Computed values

## Ca5Au3 (I4/mcm, #140)
DFT-PBE results
formation enthalpy: -0.7 eV/atom

## Ba2NiTcO6 (Fm-3m, #225)
r2SCAN+U results
maximum on-site magnetic moment: 1.73 μB
volume magnetization μ_0M: 0.27 T
modulus of the electron spin polarization P(E_F): 100 %
energy change from FM to the most stable non-FM ordering: 13 meV per magnetic atom

## VNi2Be3Si (P4/nmm, #129)
r2SCAN+rVV10 results
theoretical density: 5.35 g/cm³
energy relative to competing phases: 96 meV per atom
cohesive energy per atom: 4.81 eV/atom
density of states at the Fermi level: 0.35 per eV per atom

## AgTe2Br (C2)
hybrid DFT (HSE06) results
calculated smallest direct gap: 1.66 eV